Within HSE06, a neutral v_Te center (site 1 of 3) in trigonal Pb5CdSe3Te3 (space group P3m1) (36-atom simulation cell) is found to have a calculated largest Eg near the Fermi energy of 0.463 eV and a calculated energy separation between the highest filled and lowest empty states of 0.463 eV.
Cl substituting for Br in NaBrF2 (space group P63/mmc) (1 in 8) was studied in GGA-PBEsol, where its calculated largest Eg near the Fermi energy equals 1.527 eV and its calculated energy separation between the highest filled and lowest empty states equals 1.527 eV.
Within HSE06, cubic CdO (space group Pm-3n) is found to have a calculated largest Eg near the Fermi energy of 1.553 eV and a calculated energy separation between the highest filled and lowest empty states of 1.553 eV. Experimentally, CdO (rock-salt, Fm-3m) has a band gap of 0.8 eV (298 K, indirect).
Within HSE06, orthorhombic SrYCuSe3 (space group Cmcm) is found to have a calculated largest Eg near the Fermi energy of 1.946 eV and a calculated energy separation between the highest filled and lowest empty states of 1.946 eV.
Within HSE06, a Br_I center in orthorhombic Zn2NI (space group Pnma) (1-in-8 replacement) is found to have a calculated largest Eg near the Fermi energy of 2.886 eV and a calculated energy separation between the highest filled and lowest empty states of 2.886 eV.
Within r2SCAN+rVV10, Sc substituting for Mo (site 4 of 5) in a sheet of Mo5Se8Te2 (10% Sc) is found to have a calculated largest Eg near the Fermi energy of 0.858 eV and a calculated energy separation between the highest filled and lowest empty states of 0.000 eV.
Within HSE06, a Si_As center (next to 4 In) in trigonal ordered In0.75Al0.25P0.5As0.5 (space group P3m1) (1-in-8 replacement) is found to have a calculated largest Eg near the Fermi energy of 0.861 eV and a calculated energy separation between the highest filled and lowest empty states of 0.000 eV.
Within r²SCAN, a neutral B vacancy in GaAl2BP4 (space group P3m1) (32-atom cell) (remark: doubtful: the cell, or its vacuum, may be too small for this result) is found to have a calculated largest Eg near the Fermi energy of 0.438 eV and a calculated energy separation between the highest filled and lowest empty states of 0.269 eV.